First-principles data

- am-InGaZnO4, O atom (bonded to 1 In, 2 Ga and 1 Zn at 1.91 to 2.33 Å), pristine, quenched model 1: r²SCAN with semicore states (remark: such values missed their lab check; a learned potential made the glass) ¹⁷O QCC (C_Q) -3.01 MHz